{"formula": "PbCd2Se3 (010) surface", "sg": "C2/c", "case": "18.5 Å film", "xc": "DFT-r2SCAN", "surface energy σ [J/m2]": 0.36}